* interstitial La in amorphous Ru₃₇Ta₃₇N₂₆, relaxed from the largest voids, site-averaged: r2SCAN (remark: a learned potential made the glass) QTAIM charge of La at the saddle point of the hop with the smallest migration barrier 1.42 e, Bader volume of La at the transition state of the easiest hop 18.5 Å3, magnetic moment of La at the easiest hop's saddle 0 μB, nearest-neighbour distance of La at the saddle point of the lowest-barrier hop 2.38 Å